First-principles data

transition-state theory on HSE06-D3(BJ)//r²SCAN+rVV10 run on methylated amorphous SiO2 (a model of SiOCH), with 2.8 Si-CH3 and 1.4 OH per nm², reaction O-H* + Ge2H6 → O-GeH2(GeH3)* + H2, 1.45 nm² cell, gas at 10 Pa (remark: r2SCAN+rVV10 missed its lab check on sticking probabilities; one patch of a glass that a learned potential made; the slab may have a lower form) finished: log10 of the net rate per site in s⁻¹, ignoring competing reactions (150 °C) = -16.7, log10 of the net rate per site in s⁻¹, ignoring competing reactions (250 °C) = -13.5, log10 of the net rate per site in s⁻¹, ignoring competing reactions (350 °C) = -11.3, log10 of the net rate per site in s⁻¹, ignoring competing reactions (450 °C) = -9.7
RPBE//r²SCAN+rVV10 run on (-111)-oriented β-ZrF4 surface, reaction Zr* + F* + HBr(g) → ZrBr* + HF(g) at a top Zr atom (originally bonded to 6 F), in-plane supercell area: 1.80 nm2 (remark: not checked against measurements) finished: reaction energy of the ligand's uptake = 0.37 eV
PBEsol + transition-state theory with r²SCAN vibrations run on Ru2Si in Pnma, 0.2 at% Ru above stoichiometry (remark: the same calculation in r2SCAN missed its lab check on diffusion in compounds; a lower path may exist) finished: Arrhenius activation energy at 300 °C of the net-transport (not tracer) diffusivity of whole formula units (along a) = 4.77 eV, log10 of the net-transport (not tracer) diffusivity of whole formula units in cm²/s at 100 °C (along a) = -61.1, log10 of the net-transport (not tracer) diffusivity of whole formula units in cm²/s at 300 °C (along a) = -39.0, log10 of the net-transport (not tracer) diffusivity of whole formula units in cm²/s at 400 °C (along a) = -32.8
B3LYP-D4/C-PCM run on first transition state for cleavage of the Si–N bond in the SiCN cluster model Si(NH2)3-NHCH3 by HF2⁻ in aqueous solution, 3 further explicit waters, etchant at 1 mol/L, associative path; at this point: Si-F forms finished: Si-N distance (bond to the leaving group) = 1.846 Å, magnitude of the imaginary frequency = 142 cm-1, Si-F distance (forming bond) = 2.432 Å, angle between the forming bond and the bond to the leaving group = 73 degrees
PBE0-D3(BJ)//ωB97X-D3(BJ) run on non-resonant production of the C⁺/Br⁻ ion pair by electron impact on gaseous CBr (remark: not checked against measurements) finished: thermochemical threshold energy at 0 K = 11.81 eV
rev-vdW-DF2 run on CH3CN* on Cu(111) finished: zero-point energy change on adsorption = 0.03 eV, net Bader charge on the adsorbate = -0.01 e, work function change on adsorption (one adsorbate per 0.9 nm²) = -1.60 eV, highest harmonic wavenumber of the adsorbate = 3030 cm-1
HSE06 on r²SCAN geometries run on amorphous oxide of Ga and Zn in the atomic ratio 1:1, Zn atom (bonded to 5 O; 3.91 Å from the defect) at an O vacancy holding one H (charge -1; as H on metal; the missing O was bonded to 2 Ga and 2 Zn; nearest metals Ga at 1.5 Å, Ga at 1.6 Å, Zn at 1.9 Å, Zn at 2.4 Å and Zn at 2.9 Å) (remark: such values missed their lab check; a learned potential made the glass; metals trap two of the electrons, and in HSE06 such forms are almost never as stable as charge +1; the sign means little, as η is near 1) finished: quadrupole coupling C_Q of ⁶⁷Zn = -14.4 MHz
ωB97M-V//ωB97X-D3(BJ) run on removal of one neutral bromine atom from ZrBr2⁺ in vacuum to leave ZrBr⁺ (remark: not checked against measurements) finished: dissociation energy at 0 K = 3.96 eV